Calculated properties

At the r2SCAN+rVV10 level, AlCl₃ on β-Si₃N₄(0001) with surface coverages of 6.0 NH₂/nm² and 6.0 NH/nm² (molecular adsorbate, areal density 0.67 nm⁻²) shows a deformation energy of the surface of 0.63 eV, a deformation energy of the adsorbate of 0.62 eV, an interaction energy of the deformed adsorbate and surface of -3.65 eV, a nonlocal dispersion term of the adsorption energy of -0.32 eV, a zero-point energy change on adsorption of 0.03 eV and a highest harmonic wavenumber of the adsorbate of 535 cm-1. According to r2SCAN+rVV10, Mo(NMe2)4 adsorbed on amorphous SiO2 with 4.1 Si-CH3 per nm² (molecular adsorbate, areal density 0.69 nm⁻²) (remark: one small patch, and a learned potential made the glass) has a deformation energy of the surface of 0.01 eV, a deformation energy of the adsorbate of 0.06 eV, an interaction energy of the deformed adsorbate and surface of -0.73 eV and a nonlocal dispersion term of the adsorption energy of -0.55 eV. At the r2SCAN+rVV10 level, WF₆/α-Al₂O₃(0001) (clean surface) (molecular adsorbate, areal density 0.73 nm⁻²) (remark: partly dissociated, with a bond stretched by over 18%; at best metastable, as a reacted form is lower in r2SCAN+rVV10; a bond of the surface opens) shows a deformation energy of the surface of 3.21 eV, a deformation energy of the adsorbate of 4.55 eV, an interaction energy of the deformed adsorbate and surface of -9.96 eV and a nonlocal dispersion term of the adsorption energy of -0.38 eV. According to r2SCAN+rVV10, GaMe3 adsorbed on Si(100)-(2×1), with one NH2 and one H on each dimer, and every NH2 on the same side of the row (molecular adsorbate, areal density 0.85 nm⁻²) has a deformation energy of the surface of 0.21 eV, a deformation energy of the adsorbate of 0.23 eV, an interaction energy of the deformed adsorbate and surface of -1.44 eV and a nonlocal dispersion term of the adsorption energy of -0.31 eV. At the r2SCAN+rVV10 level, hydroxylated monoclinic HfO₂(-111) with 2.3 terminal OH, 2.3 bridging OH and 2.3 H₂O per nm², with NH₂ adsorbed (molecular adsorbate, areal density 0.76 nm⁻²) shows a deformation energy of the surface of 0.19 eV, a deformation energy of the adsorbate of 0.04 eV, an interaction energy of the deformed adsorbate and surface of -1.31 eV, a nonlocal dispersion term of the adsorption energy of -0.16 eV, a zero-point energy change on adsorption of 0.13 eV and a highest harmonic wavenumber of the adsorbate of 3552 cm-1.